DFT results

tetragonal (P42/nmc) Hf0.5Zr0.5O2 co-doped with Gd on 6.25% and Si on 3.12% of the cation sites, with compensating vacancies on 1.56% of the O sites, stress-free, one quasi-random Zr15Hf14Gd2SiO63 cell / PBEsol (remark: the same calculation in r2SCAN+rVV10 missed its lab check) / ΔE vs. Pca2_1 -17.6 meV per formula unit
gaseous SnCl3(OMe)⁻, doublet, anion of: trichloro(methoxo)tin / ωB97X-D3(BJ) / shortest centre–ligand Sn–Cl bond distance 2.440 Å / longest center-to-ligand Sn–Cl distance 2.504 Å / internuclear separation R(Sn–O) 1.979 Å / Cl-Sn-Cl bond angle (min.) 108 degrees / largest chlorine–tin–chlorine bond angle 137 degrees / smallest Cl–Sn–O valence angle 93 degrees